Calculated properties

Task: estimate the DFT (PBEsol) result for Zr diffusion along the coincidence interface of Mo(001) with TiN(001) (matched at 8:9 surface cells, rotated by 45°, TiN strained by -0.7% and -0.7%) (remark: the same calculation in r2SCAN missed its lab check; an idealized interface).
Answer: migration energy of the substitutional zirconium–molybdenum vacancy complex along [010] 2.26 eV and migration energy of the substitutional zirconium–molybdenum vacancy complex along [$\bar{1}$00] 2.26 eV